Calculations on InNb3O8 (space group P-1, #2) with r²SCAN+rVV10 yield a density ρ of 4.68 g/cc, a formation energy with respect to competing phases of 56 meV/atom and an E_coh per atom of 6.46 eV per atom.

With r²SCAN+rVV10, we obtain for the (11-20) surface of 3R-WS2 (space group R3m) a surface energy γ of 2.26 J/m2.